Simulation summary

Crystal & Space group & System & Method & Remark & Result & observed \\
\hline
RbN3 & P4/mmm & - & LDA & - & average volume per atom 17.7 Å^3/atom & - \\
monoclinic NaV2S4 & No. 10 & using the NaCr2S4 cell parameters & GGA-PBE & - & average DOS within approximately ±0.2 eV of the Fermi level 0.879 states/eV per atom; spin polarisation of the electronic states near the Fermi level 92.87 %; maximum local spin moment 1.480 μ_B & - \\
tetragonal Ca2Al3As3 & No. 99 & - & GGA-PBEsol & - & enthalpy of formation -0.45 eV per atom & - \\
K2BaGeO4 & C2 & on the lattice of K2PbGeO4 & LAK & - & average electron effective mass 0.42 m0 & - \\
Ti3MoSi4 & Pm & +3% uniaxial strain along [010], other dimensions held & GGA-PBE & - & calculated band gap 0.00 eV & - \\
cubic ordered CsCl0.5Br0.5 & No. 225 & - & r²SCAN & - & Poisson's ratio from the Hill-averaged bulk and shear moduli 0.267; longitudinal sound velocity vl (polycrystalline) 2.652 km/s; transverse elastic wave velocity in the polycrystal 1.496 km/s; elastic Debye temperature θD 147.2 K & - \\
monoclinic SnPbSi & No. 8 & - & PET-MAD-S 1.6 (machine-learned potential) & - & average volume per atom 31.8 Å^3/atom & - \\
cubic CeO2 & - & (111) biaxial strain, ε∥ = +1.5%, ε⊥ = 0 & GGA-PBEsol & - & low-frequency dielectric constant 32.1 & unstrained CeO2 (cubic, Fm-3m): static permittivity = 26 \\
orthorhombic MgCuP & No. 62 & +3.6% shear deformation between [001] and [010] & GGA-PBE & doubtful: the gap is so narrow that the bands may be crossed or inverted & calculated band gap 0.03 eV & - \\
kyanite (Al2SiO5) & No. 2 & uniaxially strained by +3% along [001], zero transverse strain & GGA-PBE & - & σ_uniaxial (tensile > 0) 9.259 GPa & - \\
galena (PbS) & Fm-3m & started as rocksalt & r²SCAN & - & bulk modulus 61 GPa & bulk modulus = 59.3 GPa (galena, single crystal, 298 K, from single-crystal elastic constants) \\
Ca2ZrTiO6 & P4/mmm & - & GGA-PBE & - & average volume per atom 12.9 Å^3/atom & - \\
NbVO5 & Cm & -0.8% biaxial strain in the (001) plane & GGA-PBEsol & - & calculated smallest direct gap 1.973 eV & - \\
SnCd2S3 & I4/mmm & - & GGA-PBEsol & - & calculated band gap 0.00 eV & - \\
CuPt-ordered In0.5Al0.5P & - & - & GGA-PBEsol & - & enthalpy of formation -0.37 eV per atom & - \\
orthorhombic ordered GeS0.5Se0.5 & No. 31 & ε_biax = -1% in the (010) plane & LDA & - & average electron effective mass 0.28 m0 & - \\